Within r2SCAN meta-GGA, a Si dangling bond bonded to three C atoms near the interface between nitrided SiO2 and the polar faces of 4H-SiC (0.7 Å into the 4H-SiC from interface 1, the Si face, (0001), of 4H-SiC against nitrided SiO2, total charge +1, reaction: Si-H + H on an anion → bare Si + H2) (remark: one path at one site in one model; the same calculation in HSE06 missed its lab check) is found to have an energy of the initial state relative to the neutral dangling bond alone, H2 in the gas and a hole at the valence edge of 4H-SiC of -2.24 eV, an energy of the transition state relative to the neutral dangling bond alone, H2 in the gas and a hole at the valence edge of 4H-SiC of -1.16 eV and an energy of the final state relative to the neutral dangling bond alone, H2 in the gas and a hole at the valence edge of 4H-SiC of -1.24 eV.